Mo-doped Ti(0001) (one substitutional Mo in the topmost layer) by RPBE on rescaled rev-vdW-DF2 geometries (remark: the same calculation in rev-vdW-DF2 missed its lab check on pure metals; magnetic, but relaxed without spin; reference state: run without spin, though it may be magnetic) → E<sub>seg</sub> (vs. equivalent site 4.5 Å deep, negative when this site is preferred) -0.25 eV
the reaction MoO2Br2* + SiI3* → MoO2Br* + SiBrI3* on Si-terminated Mo3Si(110) by r2SCAN+rVV10//rev-vdW-DF2 (remark: this method puts whole depositions too far uphill) → reaction energy E<sub>rxn</sub>, non-interacting separate adsorbates 0.44 eV
the reaction IrH(PF3)2* → IrH(PF3)* + PF3* on Ir(111) by harmonic transition-state theory on r2SCAN+rVV10//rev-vdW-DF2 (remark: the same calculation in rev-vdW-DF2 missed its lab check on barriers; the saddle has no imaginary mode on a rigid slab) → log₁₀ of the forward rate constant k<sub>f</sub> (s⁻¹) at 200 °C 8.8, log₁₀ of the forward rate constant k<sub>f</sub> (s⁻¹) at 300 °C 9.4, log₁₀ of the forward rate constant k<sub>f</sub> (s⁻¹) at 400 °C 9.8, log10 of the backward rate constant in site⁻¹ s⁻¹ at 300 °C and unit coverages 8.0
silicon (100)-(2×1) with a single hydrogen on each dimer atom, etch step (*Si)2(*SiH)SiH + HF(g) → (*Si)2(*SiH)SiF + H2(g) (HF replacing H), 1.18 nm² cell by transition-state theory on ωB97M-V//r2SCAN+rVV10 (remark: r2SCAN+rVV10 missed its lab check on barriers) → log10 of the reaction rate per free site (s⁻¹) from the gas at 1 Torr and 25 °C -17.7, log10 of the reaction rate per free site (s⁻¹) from the gas at 1 Torr and 250 °C -8.7, log10 of the reaction rate per free site (s⁻¹) from the gas at 1 Torr and 600 °C -3.8, log10 k (k in s⁻¹) at 25 °C, starting from the adsorbed state -11.8, log10 k (k in s⁻¹) at 250 °C, starting from the adsorbed state -1.5
cubic diamond (carbon), Y<sub>C</sub> defect, neutral, 1 unpaired electron, 1e20 defects/cm³ by PBEsol (partly with r2SCAN force constants) + T-matrix and Boltzmann transport (remark: the same calculation in r2SCAN missed its lab check; leaves out scattering by the defect's spin or reorientation; from a small supercell, whose images affect the defect strongly; rough, as an atom is too loosely held to be harmonic; rough, as its distortion may be an artifact of one k-point) → average defect scattering rate of 4 THz phonons from mass contrast alone 2.9 ns⁻¹, average defect scattering rate of 6 THz phonons from mass contrast alone 32 ns⁻¹, average defect scattering rate of 8 THz phonons from mass contrast alone 480 ns⁻¹, average defect scattering rate of 12 THz phonons from mass contrast alone 140 ns⁻¹, average defect scattering rate of 16 THz phonons from mass contrast alone 65 ns⁻¹, average defect scattering rate of 24 THz phonons from mass contrast alone 79 ns⁻¹
gas-phase reaction InCl2(OtBu) → InCl(OtBu) + Cl by a collision-limit estimate on ωB97M-V//PBE0-D3(BJ) (remark: not checked against measurements) → log10 of the upper-bound first-order rate constant (s⁻¹) in the high-pressure limit at 200 °C -23.6, log10 of the upper-bound first-order rate constant (s⁻¹) in the high-pressure limit at 300 °C -16.5, log10 of the upper-bound first-order rate constant (s⁻¹) in the high-pressure limit at 400 °C -11.5
bond-cleaving attack of HF, accompanied by AcOH, on the Si–N bond of the Si3N4 cluster model Si(NH<sub>2</sub>)<sub>3</sub>-NH<sub>2</sub> in water, 3 further explicit waters, etchant at 1 mol/L, its parts already together, associative path by PBE0-D3(BJ)/SMD//B3LYP-D4 (remark: this method missed its lab check) → free energy of the pre-reaction complex with respect to the isolated reactants at 25 °C -23.3 kJ mol⁻¹, Gibbs energy of activation Δ‡G for TS1 measured from the isolated reactants (formation of the Si-F bond, 25 °C) -1.6 kJ mol⁻¹, G<sub>rel</sub> of the 1st intermediate (adduct, T = 25 °C, referenced to separated reactants) -54.2 kJ mol⁻¹, Gibbs free energy change from the separated reactants to the second intermediate, an adduct, at 25 °C -79.8 kJ mol⁻¹, Int3 adduct free energy vs. free reactants (25 °C) -43.3 kJ mol⁻¹, Gibbs free energy change from the separated reactants to the fourth intermediate (an adduct) at 25 °C -60.0 kJ mol⁻¹
silicon nitride Si-N scission by HF<sub>2</sub>⁻ with NH<sub>4</sub>⁺ (aqueous, cluster model Si(NH<sub>2</sub>)<sub>3</sub>-NH<sub>2</sub>), 3 further explicit waters, etchant at 1 mol/L, its parts already together, an alternative to the lowest path found, associative path by r2SCAN-D4/SMD//B3LYP-D4 (remark: this method missed its lab check; ωB97M-V's Si-N barriers are far below those from measured etch rates) → Δ‡G at 25 °C (greatest increase from the reactants or any preceding local minimum) 25.6 kJ mol⁻¹
the transition state of the gas-phase reaction Al(CH3)3 + HOSiH2OSiH2OH → Al(OSiH2OSiH2OH)(CH3)2 + CH4, singlet path; second reactant: a molecular model of a pair of neighbouring silanols; surface modeled: silica by ωB97X-D3(BJ) → breaking aluminum–carbon bond distance 2.11 Å, Mayer bond index of the breaking Al···C bond 0.75, breaking hydrogen–oxygen bond distance 1.10 Å, Mayer bond index of the breaking H···O bond 0.56, forming Al–O bond length 1.96 Å, Al–O Mayer bond order (forming bond) 0.48
In-Ga-Zn oxide (amorphous, 5:1:6 metal atomic ratio), O atom (bonded to 2 In and 2 Zn at 2.07 to 2.24 Å), defect-free, quenched sample 4 by LAK on r2SCAN geometries (remark: such values missed their lab check; a learned potential made the glass) → ¹⁷O C_Q -3.57 MHz
amorphous InGaZnO4 (cooled at 3 K/ps), O atom (bonded to 2 Ga and 2 Zn; to 1 In, 1 Ga and 1 Zn without the defect; 3.91 Å from the defect) at interstitial H (charge -1; as a hydroxyl; nearest metals Ga at 2.4 Å, Ga at 2.4 Å, In at 2.6 Å, In at 2.7 Å and In at 2.9 Å) by DFT (r2SCAN) (remark: not checked against measurements; a learned potential made the glass; metals trap two of the electrons, and in HSE06 such forms are almost never as stable as charge +1; without the cell's charged background, about 0.2 eV higher per unit of positive charge; with the core hole its sign may differ) → ΔE<sub>B</sub>(O 1s, initial state) with respect to the pristine-film O average -0.64 eV, initial-state ΔBE(O 1s) vs. the same atom without the defect -0.58 eV
CHCHCHO(a) → CHCHCH(a) + O(a) on the Cu(111) facet by rev-vdW-DF2 (remark: not checked against measurements) → reaction energy E<sub>rxn</sub>, non-interacting separate adsorbates 0.64 eV
In-Ga-Zn oxide (amorphous, 5:1:3 metal atomic ratio), Zn atom (bonded to 4 O; to 5 O without the defect; 2.05 Å from the defect) at an O vacancy (charge +2; the missing O was bonded to 2 In and 1 Zn; nearest metals Zn at 2.0 Å, In at 2.4 Å, In at 2.5 Å, In at 3.4 Å and In at 3.5 Å) by LAK on r2SCAN geometries (remark: such values missed their lab check; a learned potential made the glass) → zinc-67 quadrupolar coupling C_Q -19.0 MHz
gas-phase dissociation Zn(SiMe3)2 → Zn(SiMe3) + SiMe3 by PBE0-D3(BJ)//ωB97X-D3(BJ) (remark: not checked against measurements) → bond dissociation energy at 0 K 2.58 eV
C54 titanium disilicide, Mo<sub>Ti</sub> defect by RPBE (remark: not checked against measurements) → algebraically smallest eigenvalue of P<sub>ij</sub>, the elastic dipole tensor (positive if the crystal expands) -3.1 eV, second-largest principal component of the elastic dipole tensor (positive if the defect expands the lattice) -2.6 eV, elastic dipole tensor, max. principal value (> 0 for expansion) -2.3 eV
polar orthorhombic (Pca21) ZrO2 with Ti on 6.25% of the cation sites, (001) film at +3% biaxial strain, one quasi-random Zr30Ti2O64 cell, uniform polarization reversal with the polar and spacer layers swapping roles by r2SCAN+rVV10 (remark: this method missed its lab check; the path passes a structure below both polar states; real films switch at far lower fields) → intrinsic E<sub>c</sub> from the steepest slope of the path (forward) 25.9 MV/cm, E<sub>c</sub> (intrinsic, max. path slope, backward) 24.2 MV/cm
the 180° domain wall on (100) in polar orthorhombic (Pca21) HfO2, with the tetragonal pattern kept and the polar layers in register, at -1% biaxial strain across the polar axis by HSE06 on r2SCAN+rVV10 geometries (remark: not checked against measurements) → calculated band gap (of a single domain, on the supercell's k-mesh) 6.12 eV, calculated band gap (with the walls, on the supercell's k-mesh) 5.96 eV, valence band edge relative to the single-domain value 0.08 eV, conduction band edge relative to a single domain's -0.08 eV
the reaction cyclo[CH(CH2CH3)CH2CH2CH2CH2]* → cyclo[C(CH2CH3)CH2CH2CH2CH2]* + H* on Ni(111) by rev-vdW-DF2 → stretched C-H bond length in the TS geometry (bond breaking) 1.65 Å, ν‡ (magnitude of the imaginary frequency, fixed slab) 817 cm-1, net QTAIM charge on the adsorbate in the transition state -0.10 e, ΔE<sub>ZPE</sub>‡ for the forward reaction -0.18 eV
bare Ag(100), 1.33 nm² cell by r2SCAN+rVV10 → work function Φ 4.28 eV
pristine Mo(110), MoCl5 adsorbed on a full inhibitor layer of pentanenitrile (bound by BuCN → C5H8N* + ½ H2; 2.6 per nm²), less one molecule per cell,, 1.54 nm² cell by optB88-vdW//r2SCAN+rVV10 (remark: not checked against measurements) → energy of molecular adsorption, with negative values meaning bound -5.46 eV
CC(O)CHCO* → OCCHCO* + C* on Ru(10-11) by optB88-vdW//rev-vdW-DF2 (remark: the same calculation in rev-vdW-DF2 missed its lab check) → barrier height from the adsorbed reactant to the transition state 0.82 eV
N2 adsorbed on Si-terminated ZrSi2(021) (axes c < a < b) by rev-vdW-DF2 (remark: this method missed its lab check on binding energies) → adsorption Gibbs free energy ΔG<sub>ads</sub>(T, p) at T = 200 °C and p = 10 Pa, harmonic approximation 0.72 eV, adsorption Gibbs free energy ΔG<sub>ads</sub>(T, p) at T = 300 °C and p = 10 Pa, harmonic approximation 0.93 eV, adsorption Gibbs free energy ΔG<sub>ads</sub>(T, p) at T = 400 °C and p = 10 Pa, harmonic approximation 1.15 eV
gaseous MoEtCl3, name: trichloro(ethyl)molybdenum by binary-encounter-Bethe (BEB) theory on Hartree-Fock orbitals with an ωB97M-V threshold (remark: not checked against measurements; Hartree-Fock's electronic state may differ from DFT's) → peak electron-impact TICS 18.6 Å², incident electron energy at maximum ionization cross section 74 eV
aqueous wet-etch step in which water breaks the Ge-H bond of the germanium model cluster GeH(GeH<sub>3</sub>)F-H, 3 further explicit waters, in pure water, associative path by ωB97M-V/SMD//B3LYP-D4 (remark: this method missed its lab check) → free energy of the pre-reaction complex with respect to the isolated reactants at 25 °C 20.6 kJ mol⁻¹, Gibbs free energy change for forming the intermediate adduct from the separated reactants at 25 °C 15.3 kJ mol⁻¹, Gibbs free energy of TS2 (Ge–H cleavage and 4 H transfers) relative to the separated reactants at 25 °C 142.3 kJ mol⁻¹, product-complex free energy at 25 °C, referenced to the free reactants -0.9 kJ mol⁻¹